{"formula": "WCoNi2Si5", "sg": "P3m1", "case": "(11-20) surface, 7.5 Å film", "xc": "EV93", "work function [eV]": 4.35}
{"formula": "TiSTe", "sg": "R-3m", "case": "two-dimensional (2D) nanosheet, N = 2 layers", "xc": "MS-PBEl", "remark": "doubtful", "work function [eV]": 4.88}
{"formula": "Ag3ZnIn3(0001) slab", "sg": "P6_3/mmc", "case": "8.9 Å thin film", "xc": "r2SCAN", "work function [eV]": 4.19}
{"formula": "Zn3Al(110) slab", "sg": "P4/mmm", "case": "9.8 Å thin film", "xc": "LDA", "remark": "doubtful", "work function [eV]": 4.77}
{"formula": "Ni8SnAs2(100) slab", "sg": "P-1", "case": "8.2 Å thin film", "xc": "MS-PBEl", "work function [eV]": 4.59}
{"formula": "TiV6Mo5", "case": "(010) thin film, parent-cubic {110} orientation, thickness of about 13 Å, with replacement of the outermost vanadium by tungsten", "xc": "HSE06", "work function [eV]": 5.00}
{"formula": "MgYPd4Sn2", "sg": "R-3m", "case": "(10-10) surface, 6.7 Å film", "xc": "optPBE-vdW", "work function [eV]": 4.04}
{"formula": "Y4CuZn2Ga(11-20) slab", "sg": "R-3m", "case": "7.4 Å thin film", "xc": "HSE06", "work function [eV]": 3.64}